Calculated properties

[rev-vdW-DF2] hexagonal BaAs4O6S (P6/mmm, hexagonal): formation energy = -1.48 eV per atom
[r2SCAN] rhombohedral Na3TmHg2Pb2 (R3m, rhombohedral): formation energy = -0.32 eV per atom
[r2SCAN+rVV10] rhombohedral Rb2Sn(OH)6 (R-3, rhombohedral): formation energy = -1.48 eV per atom
[r2SCAN] cubic Nb (Im-3m, cubic): formation energy = 0.00 eV per atom
[HSE06] cubic KLi2Sb (Fm-3m, cubic): formation energy = -0.58 eV per atom
[r2SCAN+D4] Sb4TeSe2 (R3m): formation energy = -0.15 eV per atom
[HSE06] PbCl2-type CaCl2: formation energy = -2.50 eV per atom; vs expt.: CaCl2 (Pnnm): formation enthalpy -190 kcal/mol
[r2SCAN+D4] orthorhombic ScSeI (Pmmn, orthorhombic): formation energy = -1.75 eV per atom
[r2SCAN] cubic TiRu3 (Pm-3m, cubic): formation energy = -0.20 eV per atom
[r2SCAN] RbAsF6 (R-3): formation energy = -2.63 eV per atom
[PBEsol] rhombohedral Li2Ca3Al7 (R-3m, rhombohedral): formation energy = -0.27 eV per atom
[HSE06] CsAu (Fm-3m): formation energy = -0.25 eV per atom
[PBEsol] tetragonal TbSc4S5 (I4/m, tetragonal): formation energy = -2.01 eV per atom
[r2SCAN] tetragonal ZnTa2O6 (P4_2/mnm, tetragonal): formation energy = -2.79 eV per atom
[r2SCAN] rhombohedral YbMgS2 (R-3m, rhombohedral): formation energy = -2.01 eV per atom
[r2SCAN] hexagonal SrPd9Sb2P3 (P-62m, hexagonal): formation energy = -0.37 eV per atom